First-principles data

With ωB97M-V/SMD//B3LYP-D4, we obtain for the aqueous-phase hydrolysis of the Si-O linkage by water in the Si(OH)$_2$F-OSiH$_3$ cluster representing SiO$_2$ (6 further explicit waters, in pure water, associative path) (remark: this method missed its lab check; in ωB97M-V/SMD it lies below a neighboring minimum, so is no barrier from that side) a free energy of the hydrogen-transfer transition state TS2 with respect to the isolated reactants at 25 °C of 39.1 kJ mol⁻¹, a free energy of the third activated complex (H transfer) relative to the sum of the individual reactant free energies at 25 °C of 46.5 kJ mol⁻¹ and a relative Gibbs energy of TS4 (Si-O bond breaking, 25 °C, separated reactants set to zero) of 45.5 kJ mol⁻¹.
With rev-vdW-DF2, we obtain for SiH(CH$_3$)$_3$ adsorbed on Mo(110) with an I precoverage of 5.3 nm⁻² (1.12 nm² cell) a length of the C–Si bond in the adsorbed state of 1.88 Å and a length of the Si–H bond in the adsorbed state of 1.50 Å.
With transition-state theory on PBEsol with r²SCAN+rVV10's prefactor, we obtain for an adsorbed Ni monomer on ML 1T-SnS$_2$ (remark: the same calculation in r2SCAN+rVV10 missed its lab check on barriers) a jump rate per path along the easiest diffusion direction at 25 °C of 4.2e-12 s⁻¹, a jump rate per path along the easiest diffusion direction at 100 °C of 3.4e-07 s⁻¹, a jump rate per path along the easiest diffusion direction at 250 °C of 0.13 s⁻¹ and a jump rate per path along the easiest diffusion direction at 400 °C of 170 s⁻¹.
With LAK on r²SCAN geometries, we obtain for a Zn atom (neighbours O at 1.94, 1.95 and 2.04 Å; nearest metal Zn at 2.76 Å; 1.85 Å from the defect) with the most spin in its sphere at an O vacancy with one H 2.0 Å away (charge 0; as H on metal; the missing O was bonded to 4 Zn; the metals nearest to the vacant site are Zn at 1.9 Å, Zn at 1.9 Å, Zn at 2.3 Å, Zn at 2.4 Å and Zn at 3.4 Å) in amorphous In-Zn oxide (In:Zn = 1:5) (remark: a learned potential made the glass; it may ionize in a larger cell; this form is never the stable one in HSE06) a local s spin magnetization inside the PAW sphere of 0.055 electrons, a p-projected spin density integrated over the atomic PAW sphere of 0.052 electrons and a d component of the site-projected spin magnetisation (PAW sphere) of 0.001 electrons.
With r²SCAN molecular dynamics, we obtain for the recoil ejection of HfF from the surface of hydroxylated monoclinic HfO2(001), with 7.6 bridging OH per nm², then modified (OH replaced by F: 5.7 per nm²) (kick along the outward normal to the group HfF as a whole with ligands that it shared with its neighbours, which has 4 Hf-O, 1 Hf-F and 1 F-Hf bonds to the surface and whose Hf lies 1.16 Å below the highest atom, 1.06 nm² cell at 0 K, one trajectory after a recoil of 16.4 eV) (remark: may be off, as the trajectory didn't conserve energy well) an emission angle θ with respect to the surface normal as the HfF$_2$O comes clear of 21 °, an in-plane translational energy of HfF$_2$O on leaving the surface of 0.14 eV, an internal kinetic energy of HfF$_2$O at the moment of escape of 1.61 eV, a slab kinetic energy at the moment of HfF$_2$O escape of 2.89 eV and a greatest atomic displacement in the substrate at the instant the recoiling HfF$_2$O escapes of 2.07 Å.
With r²SCAN, we obtain for a Ga atom (bonded to 4 O; 2.53 Å from the defect) at an O vacancy (charge +2; the missing O was bonded to 2 Ga; nearest metals Ga at 2.5 Å, Ga at 2.9 Å, Ga at 3.2 Å, Ga at 3.4 Å and Ga at 3.6 Å) in Ga$_2$O$_3$ in the amorphous state (remark: not checked against measurements; a learned potential made the glass; includes a lasting rearrangement of the glass; without the cell's charged background, about 0.2 eV higher per unit of positive charge; with the core hole its sign may differ) an initial-state Ga 1s core-level binding energy shift relative to the Ga average in the defect-free film of 0.49 eV and an initial-state Ga 1s core-level binding energy shift relative to the same atom in the defect-free structure of 0.35 eV.
With r²SCAN+rVV10, we obtain for the band of the torsion of OH bonded to Hf (one mode per cell) at the reacting site before the step Hf-O-H* + ZnEt2 → Hf-O-ZnEt* + C2H6 (earlier: HfCl4 binds at O-H and loses Cl as HCl, then H2O replaces the grafted group's Cl with OH, releasing HCl (three times)) on hydroxylated α-cristobalite SiO$_2$(101) (single silanols, 4.9 OH/nm²) (1.6 nm² cell) (remark: less sure, as it couples to atoms that were held) a participation of the named motion in the band of 76 %.
With HSE06, we obtain for Al-site Ag (Ag$_{\mathrm{Al}}$) in wurtzite aluminum nitride (P6$_3$mc, #186) (net spin 1 μB at charge -1 and 0 μB at charge -2) (remark: such energies were too low in their lab check) a vertical optical emission energy, conduction band to defect, charge -1 before capture of 2.48 eV, a vertical photoionization energy for electron emission from charge state -2 of 3.77 eV, a vertical optical emission energy, defect to valence band, charge -2 before capture of 1.83 eV and a vertical hole photoionization energy of the defect in charge state -1 of 3.12 eV.
With r²SCAN+rVV10, we obtain for the reaction Si-C + CH3OH → Si-OCH3 + H-C of one molecule with one Si-C bond in hydrogenated amorphous silicon carbide (SiC:H) with 42% H (modelled as Si40C44H60) (at one 1.88 Å bond picked for a low transition state, with the attacked Si bonded to 4 C, and the leaving C to 4 Si at angles of 85°, 119° and 137° to the bond, at the transition state) (remark: the glass is a bond-switching model; other bonds change too; the attacked bond doesn't fully break) a Bader atomic charge Q of the attacked silicon centre of 2.74 e, a q$_{Bader}$(leaving C) of -2.57 e, a Bader effective charge of the O atom originating from the molecule of -1.27 e and a transferred-H Bader charge of 0.39 e.
With rev-vdW-DF2, we obtain for the reaction Ir(EtCp)(chd)* → Ir(cyclo[C(CHCH3)CHCHCHCH])(chd)* + H* on Ir(111) precovered with 3.7 NH per nm² (1.61 nm² cell, chd: 1,3-cyclohexadiene) (remark: the layer has a lower arrangement that the search missed; the search may have missed a lower arrangement of the layer) a length of the breaking C-H bond in the transition state of 1.50 Å, a ν$_{imag}$ of the transition state (magnitude, slab frozen) of 881 cm-1, a transition-state net Bader charge of the adsorbate of 0.09 e and a zero-point energy contribution to the forward activation barrier of -0.19 eV.
With B3LYP-D4/C-PCM, we obtain for the first transition state in the aqueous cleavage of the Si-O bond of Si(CH3)2(OH)-OSiH3 (a cluster model of a low-k organosilicate) by HF2⁻ with NH4⁺ (3 further explicit waters, etchant at 1 mol/L, its parts already together, associative path; at this point: Si-F forms) a distance between the central Si and the leaving O of 1.745 Å, an abs(ν$_{imag}$) of 131 cm-1, a length of the forming Si–F bond of 2.162 Å and an angle between the forming bond and the leaving-group bond of 171 °.
With DD-RSH-CAM, we obtain for Al-site Fe (Fe$_{\mathrm{Al}}$) in ordered Ga$_{0.25}$Al$_{0.75}$P (P$\bar{4}$3m, #215) (an ordered alloy) a d$_{min}$(Fe–P), q = 0 of 2.40 Å, an off-center distance of the Fe dopant, charge state 0 of 0.00 Å, a d$_{min}$(Fe–P), q = -1 of 2.43 Å and an off-center distance of the Fe dopant, charge state -1 of 0.00 Å.
With ωB97X-D3(BJ), we obtain for gaseous NbCl5(C2H4)⁺ (doublet, rearranged, cation of: pentachloro(ethylene)niobium) a zero-point energy correction of 1.632 eV.
With ωB97X-D3(BJ), we obtain for an intermediate complex in the ligand exchange Ti(CH$_3$)Cl$_3$ + AlH(CH$_3$)$_2$ → TiHCl$_3$ + Al(CH$_3$)$_3$ in the gas phase (singlet, with both the old and the new bonds) a Ti-C bond length (bond that breaks during the reaction) of 2.20 Å, a Mayer bond order of the reaction's scissile Ti–C bond of 0.79, an Al-H bond length (bond that breaks during the reaction) of 1.66 Å, a Mayer bond order of the reaction's scissile Al–H bond of 0.43, a r_Ti–H (bond formed during the reaction) of 1.81 Å and a Ti-H MBO (bond formed on reaction) of 0.51.
With harmonic transition-state theory on r²SCAN+rVV10//rev-vdW-DF2, we obtain for the reaction Sc(Me-amd)3* → Sc(Me-amd)2* + Me-amd* on Al/Sc-terminated Al3Sc(111) precovered with 6.9 H per nm² (2.03 nm² cell, Me-amd: N,N'-dimethylacetamidinate) (remark: the same calculation in rev-vdW-DF2 missed its lab check on clean surfaces' barriers; the layer rearranges into a higher form than its reference, and a lower one may exist; the search may have missed a lower arrangement of the layer; may be too fast, as any rise to the separated fragments isn't counted) a 200 °C forward rate constant, log10(k/s⁻¹) of 9.4, a 300 °C forward rate constant, log10(k/s⁻¹) of 10.0, a 400 °C forward rate constant, log10(k/s⁻¹) of 10.4 and a log10(s$_r$) at 300 °C, with s$_r$ the reactive sticking coefficient without blocking by the layer of 0.0.
With r²SCAN+rVV10, we obtain for the removal of one surface atom as NH3(g) on rearranged clean β-Si$_3$N$_4$(0001) + 4.0 H(ads) per nm² (1.50 nm² cell) (remark: not checked against measurements; an upper bound) a ΔE$_{rem}$ (minimum over sites found, any ligands supplied by the surface) of 6.80 eV.
Calculations on interstitial Ir (Ir$_{\mathrm{i}}$) diffusion in ditungsten carbide (P$\bar{3}$1m, #162) with r²SCAN (remark: not checked against measurements) yield a migration barrier within the (001) plane of 1.31 eV, an E$_m$ (3D) of 2.32 eV and a dissolution energy of Ir at the rate-limiting saddle point (reference: bulk iridium) of 6.15 eV.
Calculations on (110) cleavage of barium titanate (P4mm, #99) (tetragonal perovskite structure, a cut that shares one atomic plane's atoms between the two sides, with O outermost on both sides, reconstructed in a cell of 6.96 × 6.96 Å at 107°) with r²SCAN+rVV10 on r²SCAN geometries (remark: not checked against measurements; in r2SCAN the structure is unstable, or nearly so, even before it's strained; may depend on the slab's thickness) yield a relaxed work of separation W$_{sep}$ for the lowest-energy structure found with r2SCAN (both surfaces combined) of 2.79 J/m^2.
With rev-vdW-DF2 on r²SCAN+rVV10 geometries, we obtain for the reaction B-O + HCl → B-Cl + H-O of one molecule with one B-O bond in borosilicate glass (BSG) with 4 B atoms per 15 Si atoms (Si$_{30}$B$_8$O$_{72}$ cell) (at one 1.36 Å bond picked for a low transition state, with the attacked B bonded to 3 O, and the leaving O to 1 B and 1 Si at an angle of 138° to the bond) (remark: not checked against measurements; the glass is a bond-switching model) an initial-state energy (molecule next to the bond) referenced to the free gas and the bare glass of -0.42 eV.
With r²SCAN with a full core hole, we obtain for an O atom (of a hydroxyl; neighbours Zn at 2.02 Å (which has 4 O), Zn at 2.08 Å (4 O), In at 2.46 Å (5 O); H at 0.989 Å; 0.99 Å from the defect) at interstitial H (charge +1; as a hydroxyl; nearest metals Zn at 2.2 Å, Zn at 2.4 Å, Ga at 2.4 Å, In at 2.7 Å and Zn at 2.8 Å) in amorphous phase of In-Ga-Zn-O with 1:3:6 cation stoichiometry (1 eV broadening, energy scale calibrated to ZnO's measured peak) (remark: not checked against measurements; a learned potential made the glass) an O K-edge absorption intensity at the top of peak 1 of 3 (as a cross section) of 0.99 Mb, an O K-edge absorption cross section at the 2nd of 3 peaks of 1.21 Mb and an oxygen K-edge X-ray absorption cross section at peak 3 of 3 of 0.41 Mb.
With r²SCAN with HSE06 band edges, we obtain for Ga-site Ti (Ti$_{\mathrm{Ga}}$) in luzonite Ga$_{0.75}$Al$_{0.25}$As (P$\bar{4}$3m, #215) (an ordered alloy, with the pure elements as reservoirs) (remark: not checked against measurements) a midgap formation energy of 0.43 eV and a lowest-formation-energy charge state at midgap of 0.00 e.
With HSE06, we obtain for a defect pair of Zn-site Na and Zn-site Cu (Na$_{\mathrm{Zn}}$–Cu$_{\mathrm{Zn}}$) in zincite (zinc oxide) (in its lowest form at each charge) (remark: not checked against measurements) a CTL (0/-1) referenced to the valence band edge, cell volume changed hydrostatically by -1.5% of 0.695 eV, a CTL (0/-1) referenced to the valence band edge, cell volume changed hydrostatically by +1.5% of 0.695 eV, an ε(0/-1) − E$_{VBM}$ at -2% biaxial (001) strain of 0.698 eV, an ε(0/-1) − E$_{VBM}$ at +2% biaxial (001) strain of 0.697 eV, an ε(0/-1) − E$_{VBM}$ for the lowest-energy orientation under [100] uniaxial stress at -1% strain of 0.688 eV and an ε(0/-1) − E$_{VBM}$ for the lowest-energy orientation under [100] uniaxial stress at +1% strain of 0.683 eV.
With r²SCAN, we obtain for a Ga atom (bonded to 4 O at 1.82 to 1.89 Å) (the 3rd highest in coupling of 5 such) in a-InGaO (In:Ga = 1:5) (defect-free, quenched sample 6) (remark: such values missed their lab check; a learned potential made the glass) a gallium-71 quadrupolar coupling C_Q of -13.0 MHz and an asymmetry parameter η of the electric field gradient tensor of 0.55.
Calculations on the reaction NiCp(NO)* → Ni(Cp)* + NO* on Si-terminated NiSi2(111) precovered with 2.6 N(CH3)2 per nm² (1.15 nm² cell) with harmonic transition-state theory on RPBE//rev-vdW-DF2 (remark: may be too fast, as any rise to the separated fragments isn't counted; the reactant is unbound in this method, so this means little) yield a 200 °C forward rate constant, log10(k/s⁻¹) of 8.1, a 300 °C forward rate constant, log10(k/s⁻¹) of 8.9 and a 400 °C forward rate constant, log10(k/s⁻¹) of 9.4.